{"formula": "SrPrInO4", "sg": "P212121", "case": "(010) surface", "xc": "DFT (r2SCAN)", "γ_surf [J/m²]": 1.07}